Simulation summary

Calculations on BiAlO3 in R3m with HSE06 yield a calculated Eg^dir of 4.013 eV.
Calculations on WCu5 in P6322 ([1-100], [11-20] shear strain component = +3.6%) with EAM (force field) yield a strain energy Es of -15.58 meV/atom and a σ_shear of -2.734 GPa.